Crystal & Space group & System & Functional & Combined contribution of all boron atoms to the net spin magnetisation [electrons] & Combined contribution of all nitrogen atoms to the net spin magnetisation [electrons] & Combined contribution of all silicon atoms to the net spin magnetisation [electrons] \\
\hline
h-boron nitride & No. 194 & Va_B–Si_B, charge state -1, total spin S = 1/2, near-C1 symmetry, experimental lattice constants & PBEsol on HSE06 geometries & 0.04 & 0.96 & 0.00 \\